crystal, symmetry, case, theory, remark, surface energy [J/m2]
MgGa2GeN4, "I-42m, #121", (103) surface plane, r2SCAN+rVV10, -, 2.54
half-Heusler ZrNiPb, -, "(100) surface plane, treated as non-magnetic", r2SCAN+rVV10, may be polar, 2.05
Zr5CuSb3, P63/mcm, (21-30) surface, r2SCAN+rVV10, -, 1.67
C6O3N6, "P21, #4", (100) surface plane, r2SCAN+rVV10, -, 0.18
Sb2Se2S, "R3m, #160", (11-20) surface plane, r2SCAN+rVV10, -, 0.42
Ag4TeSe5, I4/m, (231) surface, r2SCAN meta-GGA, -, 0.37
LaAlTeO6, "P312, #149", (11-22) surface plane, r2SCAN meta-GGA, -, 1.22
Zr3CuN, "Cmcm, #63", (010) surface plane, r2SCAN meta-GGA, -, 2.04
Th2NiP2, "P63/mmc, #194", "(11-28) surface plane, treated as non-magnetic", r2SCAN meta-GGA, -, 1.56
GeI2Cl, "C2/m, #12", (13-1) surface plane, r2SCAN+rVV10, -, 0.11
ZnAl10O16, "R3m, #160", (11-20) surface plane, r2SCAN+rVV10, -, 2.11
Ta2CN, "P4/mmm, #123", (001) surface plane, r2SCAN meta-GGA, -, 1.48
Ca3Cu4, Immm, (010) surface, r2SCAN meta-GGA, -, 0.48
NiSi16N31, "R3, #146", (02-21) surface plane, r2SCAN meta-GGA, may be polar, 2.13
HfNi2Al5, "I4/mmm, #139", "(101) surface plane, treated as non-magnetic", r2SCAN meta-GGA, -, 1.84
YRu2SiC, "Cmcm, #63", (110) surface plane, r2SCAN meta-GGA, -, 2.16
Sm3Au3Bi4, "I-43d, #220", "(110) surface plane, same orientation, cut at a different position", r2SCAN+rVV10, may be polar, 1.09
Zr3CAs, "Cmcm, #63", (011) surface plane, r2SCAN meta-GGA, -, 1.87
CrB-type LaGa, Cmcm, (010) surface, r2SCAN meta-GGA, -, 0.55
Y5SbTe4, "I4/mmm, #139", (001) surface plane, r2SCAN meta-GGA, -, 0.33
PbTe2, P-3m1, (11-20) surface, r2SCAN+rVV10, -, 0.18
Sr3In4O9, R32, (01-12) surface, r2SCAN meta-GGA, perhaps lowered by a distortion, 0.93
Y3Pt5Cu2, "P4/mbm, #127", (110) surface plane, r2SCAN meta-GGA, -, 1.55
Zr7Pt10, Cmce, (100) surface, r2SCAN meta-GGA, -, 2.02